First-principles data

| Compound | Case | Functional | Remark | Result |
|---|---|---|---|---|
| amorphous Si₃N₄, surface groups: 4.3 NH₂/nm² + 4.3 NH/nm² | reaction [C8H17O3P]H* + MoCl5 → [C8H17O3P]MoCl4* + HCl at a full inhibitor layer of octylphosphonic acid (bound by OctPO3H2 + NH2* → PC8H18O3* + NH3; 4.3 per nm²), 1.16 nm² supercell, gas pressure 10 Pa | transition-state theory on optB88-vdW//r2SCAN+rVV10 | not checked against measurements; a chelated product may be lower; from a constrained structure, not a true saddle; its edge-sharing tetrahedra may be unusually reactive; one patch of a glass that a learned potential made; the products lie above the transition state; the slab has a lower form; with estimated vibrations | lg(r_net / s⁻¹) per site, competing pathways excluded, T = 250 °C -19.1; lg(r_net / s⁻¹) per site, competing pathways excluded, T = 400 °C -15.3; lg(r_net / s⁻¹) per site, competing pathways excluded, T = 550 °C -12.9 |
| a-SiO₂ with a surface OH coverage of 4.1 per nm² | reaction O-H* + SiH3(NiPr2) → O-SiH2(NiPr2)* + H2 (SiH3(NiPr2) = (diisopropylamino)silane), 1.45 nm² supercell, gas pressure 10 Pa | transition-state theory on optB88-vdW//r2SCAN+rVV10 | r2SCAN+rVV10 missed its lab check on sticking probabilities; one patch of a glass that a learned potential made; the adsorbed and transition states count from slightly different forms of the surface; the slab has a lower form; with estimated vibrations | lg(r_net / s⁻¹) per site, competing pathways excluded, T = 150 °C -7.0; lg(r_net / s⁻¹) per site, competing pathways excluded, T = 250 °C -5.8; lg(r_net / s⁻¹) per site, competing pathways excluded, T = 350 °C -5.3; lg(r_net / s⁻¹) per site, competing pathways excluded, T = 450 °C -5.0 |
| bare molybdenum(110) | reaction Ta(NtBu)(NMe2)3 → C10H26N4Ta* + H* (by C-H scission; Ta(NtBu)(NMe2)3 = (tert-butylimido)tris(dimethylamido)tantalum), 1.12 nm² supercell, gas pressure 10 Pa | transition-state theory on r2SCAN+rVV10 | this method missed its lab check on sticking probabilities; crowded by its periodic images; with estimated vibrations | lg(r_net / s⁻¹) per site, competing pathways excluded, T = 150 °C 4.1; lg(r_net / s⁻¹) per site, competing pathways excluded, T = 250 °C 4.1; lg(r_net / s⁻¹) per site, competing pathways excluded, T = 350 °C 4.0; lg(r_net / s⁻¹) per site, competing pathways excluded, T = 450 °C 4.0 |
| bare ruthenium(0001) | reaction [C5H14NSi]* + Ru(EtCp)(NC4H4) → EtCp* + [C5H14NSi]Ru(NC4H4)* (Ru(EtCp)(NC4H4) = (ethylcyclopentadienyl)(pyrrolyl)ruthenium) at a full inhibitor layer of (dimethylamino)trimethylsilane (bound by SiMe3(NMe2) → SiC5H14N* + ½ H2; 1.9 per nm²), 1.57 nm² supercell, gas pressure 10 Pa | transition-state theory on optB88-vdW//r2SCAN+rVV10 | not checked against measurements; from a constrained structure, not a true saddle; the final products' energy is unknown; with estimated vibrations | lg(r_net / s⁻¹) per site, competing pathways excluded, T = 150 °C -47.6; lg(r_net / s⁻¹) per site, competing pathways excluded, T = 250 °C -38.6; lg(r_net / s⁻¹) per site, competing pathways excluded, T = 350 °C -32.4 |
| bare W(110) | reaction [C2H3O2]* + Mo(PhEt)2 → [C2H3O2]Mo(PhEt)* + PhEt (Mo(PhEt)2 = bis(ethylbenzene)molybdenum) at a full inhibitor layer of acetic acid (bound by AcOH → C2H3O2* + ½ H2; 7.4 per nm²), less one molecule per cell,, 1.48 nm² cell, gas at 10 Pa | transition-state theory on r2SCAN+rVV10 | not checked against measurements; from a constrained structure, not a true saddle; the top may be a constrained point on the way into the layer; the true top may be higher; with estimated vibrations | lg(r_net / s⁻¹) per site, competing pathways excluded, T = 150 °C -32.0; lg(r_net / s⁻¹) per site, competing pathways excluded, T = 250 °C -26.5; lg(r_net / s⁻¹) per site, competing pathways excluded, T = 350 °C -22.7 |
| a-Al₂O₃ with a surface OH coverage of 7.2 per nm² | reaction [C2H5O]* + MoO2Cl2 → Cl* + [C2H5O]MoO2Cl at a full inhibitor layer of ethanol (bound by EtOH + OH* → C2H5O* + H2O; 5.4 per nm²), 1.11 nm² supercell, gas pressure 10 Pa | transition-state theory on rev-vdW-DF2//r2SCAN+rVV10 | not checked against measurements; an unconfirmed saddle; one patch of a glass that a learned potential made; the separated products may be too high; the slab has a lower form; with estimated vibrations | lg(r_net / s⁻¹) per site, competing pathways excluded, T = 250 °C 2.7; lg(r_net / s⁻¹) per site, competing pathways excluded, T = 400 °C 1.8; lg(r_net / s⁻¹) per site, competing pathways excluded, T = 550 °C 1.3 |
| a-HfO₂ with a surface OH coverage of 6.7 per nm² | reaction O-H* + HfCpCl3 → O-Hf(C5H5)Cl2* + HCl (HfCpCl3 = trichloro(cyclopentadienyl)hafnium) at a full inhibitor layer of bis(dimethylamino)dimethylsilane (bound by SiMe2(NMe2)2 + H* → SiC4H12N* + C2H7N; 1.7 per nm²), 1.19 nm² supercell, gas pressure 10 Pa | transition-state theory on r2SCAN+rVV10 | not checked against measurements; from a constrained structure, not a true saddle; one patch of a glass that a learned potential made; with estimated vibrations | lg(r_net / s⁻¹) per site, competing pathways excluded, T = 150 °C -8.9; lg(r_net / s⁻¹) per site, competing pathways excluded, T = 250 °C -7.1; lg(r_net / s⁻¹) per site, competing pathways excluded, T = 350 °C -5.9 |
| bare cobalt(0001) | reaction HfCp(OMe)3 → Hf(OMe)3* + C5H5* (HfCp(OMe)3 = (cyclopentadienyl)trimethoxohafnium), 0.84 nm² supercell, gas pressure 10 Pa | transition-state theory on r2SCAN+rVV10 | this method missed its lab check on sticking probabilities; crowded by its periodic images; the product can fall back, so it assumes a further step that takes 1 s; the saddle covers only part of the step; the saddle may be that of another motion; with estimated vibrations | lg(r_net / s⁻¹) per site, competing pathways excluded, T = 150 °C 4.0; lg(r_net / s⁻¹) per site, competing pathways excluded, T = 250 °C 4.0; lg(r_net / s⁻¹) per site, competing pathways excluded, T = 350 °C 2.8; lg(r_net / s⁻¹) per site, competing pathways excluded, T = 450 °C 0.1 |